DFT results

compound & space group & theory & remark & formation energy per atom [eV/atom] \\
\hline
Ba$_{2}$Ca$_{2}$As$_{2}$O & I4/mmm & DFT-LDA & doubtful: it includes the strain energy of another functional's geometry & -1.8 \\
PdGeF$_{6}$ & R$\bar{3}$m & HSE & doubtful: it includes the strain energy of another functional's geometry & -1.5 \\
Mg$_{5}$Pd & P$\bar{6}$2m & revTPSS & - & -0.2 \\
GaSb2BAs4 & P3m1 & r²SCAN & - & 0.2 \\
Ta3B2 & P4/mbm & GGA-PBEsol & - & -0.7 \\
AuPd$_{2}$Zn & I4/mmm & TM & - & -0.3 \\
SnGeSe$_{4}$ & P$\bar{4}$2c & GGA-PBEsol & - & -0.2 \\
SrMgAu$_{2}$Sn$_{2}$ & P$\bar{3}$m1 & optPBE-vdW & - & -0.5 \\